compound  space group  functional  density of states N(E) averaged over approximately EF ± 0.2 eV [states/eV per atom]  Fermi velocity averaged over the Fermi surface [10⁵ m/s]
V-W compound VW  P4/nmm  rev-vdW-DF2  0.849  5.202